Calculated properties

Crystal, Case, Method, Remark, Result
*CH3CH2CHCH2 → *CH3CHCHCH2 + *H over Ir(211), -, r2SCAN+rVV10//rev-vdW-DF2, the same calculation in rev-vdW-DF2 missed its lab check, "activation barrier relative to the adsorbed reactant 0.05 eV; apparent activation barrier, referenced to the gas-phase reactant -2.39 eV"
a-HfO2 on a-InGaZnO4, O atom (bonded to 3 Ga at 1.87 to 1.92 Å; 3.0 Å from the defect's centre; 4.6 Å into the amorphous InGaZnO4 from the interface) at an O vacancy (charge +2; 6.5 Å into the amorphous InGaZnO4 from the interface) in a stack, HSE06, one small model of the interface, ground-state IAO charge of O -0.78 e